When Co6AlGe in P4/mmm is calculated with r²SCAN, the atomic volume is 11.3 Å³ per atom.
When ordered Hg0.5Zn0.5Te in I-42d (temperature: 300) is calculated with PBEsol, the PBEsol phonon thermal conductivity in the c direction at 300 K from the Boltzmann transport equation is 1.73 W/(m·K).